First-principles data

platinum silicide/silicon(110) Schottky junction, with interfacial Te by r²SCAN -> interface energy 0.82 J/m²
Ir2Si/H-terminated diamond(001) Schottky junction by r²SCAN -> interface energy 2.13 J/m²
NiSi2 on H-terminated diamond(111) by r²SCAN -> interface energy 0.13 J/m²
zirconium disilicide/silicon(001) Schottky junction, with interfacial Te by r²SCAN -> interface energy 1.01 J/m²